DFT results

| compound | symmetry | method | c33 [GPa] | c44 [GPa] | ν_VRH | polycrystalline longitudinal sound velocity [km s⁻¹] | transverse elastic wave velocity in the polycrystal [km s⁻¹] | Debye temperature from elastic constants [K] |
|---|---|---|---|---|---|---|---|---|
| tetragonal SrYGa4 | I-4m2 | HSE06 hybrid DFT | 148.3 | 44.49 | 0.234 | 4.584 | 2.702 | 313.2 |